## Na2TiTeO6 (space group R3, No. 146), neutral Te vacancy, 40-atom cell
DSH results
calculated electronic gap between occupied and empty levels: 4.103 eV
total spin moment ms of the cell: 6 Bohr magnetons
maximum local spin moment: 0.823 Bohr magnetons

## RbLi2YCl6 (space group R-3), neutral Cl interstitial, 40-atom cell
DD-r²SCANH results
calculated electronic gap between occupied and empty levels: 4.928 eV
total spin moment ms of the cell: 1 Bohr magnetons
maximum local spin moment: 0.460 Bohr magnetons

## ScSbTe (space group I4/mmm), Se substituting for Te, 1 in 10
DFT (r2SCAN) results
calculated electronic gap between occupied and empty levels: 0.000 eV

## chalcopyrite CuInSe2 (space group I-42d), Ag substituting for Cu, 1 in 10
vdW-DF3-opt1 results
calculated electronic gap between occupied and empty levels: 0.000 eV

## GaAlPSb (space group P-4m2, No. 115), neutral P-on-Ga antisite, 32-atom cell
hybrid DFT (HSE06) results
calculated electronic gap between occupied and empty levels: 0.000 eV

## 3C-silicon carbide, Br replacing C, 6.25% Br
DFT (r2SCAN) results
calculated electronic gap between occupied and empty levels: 0.000 eV

## Sn3Si5Ge8 (space group Pm), Sb substituting for Sn (site 1 of 3), 1 in 6
DFT (r2SCAN) results
calculated electronic gap between occupied and empty levels: 0.000 eV

## copper molybdate-III, Co replacing Mo, 1 in 4
r²SCAN+rVV10 results
remark: not the ground state; doubtful: the run may have ended in a false, metastable or unconverged electronic or spin state
calculated electronic gap between occupied and empty levels: 0.000 eV

## AgAlGeSe4 (space group I-4, No. 82), Br replacing Se, 1 in 20
DFT (r2SCAN) results
calculated electronic gap between occupied and empty levels: 0.581 eV

## CsFeGaF6 (space group P312, No. 149)
hybrid DFT (HSE06) results
calculated electronic gap between occupied and empty levels: 3.624 eV
maximum local spin moment: 3.737 Bohr magnetons

## wolframite-type scandium niobate, Re replacing Nb, 25% Re
HISS results
calculated electronic gap between occupied and empty levels: 2.629 eV
total spin moment ms of the cell: 2 Bohr magnetons
maximum local spin moment: 1.088 Bohr magnetons

## zinc-blende mercury selenide (space group F-43m, No. 216), P replacing Se, 1 in 27
DFT (LDA) results
calculated electronic gap between occupied and empty levels: 0.000 eV